1. tetragonal CaAu$_2$Ag$_2$ [#139]: DFT-PBEsol E$_f$ -0.3 eV per atom
2. Ti4CoAg [P4/mmm]: DFT-PBEsol E$_f$ -0.2 eV per atom
3. rhombohedral VNb$_4$ [#166]: DFT-PBEsol elastic constant C$_{33}$ 203.2 GPa, elastic constant C$_{44}$ 46.21 GPa, isotropically averaged Drude plasma energy 7.307 eV, ω$_p$ (basal plane) 7.176 eV, Drude plasma energy ħω_p along the c axis 7.564 eV, direction-averaged ρλ 4.676 10⁻¹⁶ Ω m²
4. cubic ScAgZnAl [#216], (001) plane strained biaxially by +1%: DFT-HSE06 frequency of the lowest Γ-point optical mode (negative values denote imaginary frequencies) 119.0 cm⁻¹